DFT results

When an O atom (bonded to 2 In, 1 Ga and 1 Zn; to 2 In and 1 Ga without the defect; 3.74 Å from the defect) at interstitial H (charge +1; as a hydroxyl; nearest metals Zn at 2.3 Å, Zn at 2.4 Å, Ga at 2.5 Å, Ga at 2.8 Å and In at 3.2 Å) in amorphous InGaZnO4 quenched at 270 K/ps is calculated with HSE06 on r2SCAN geometries (remark: such values missed their lab check; a learned potential made the glass), the C_Q (e²qQ/h) of ¹⁷O is 5.09 MHz.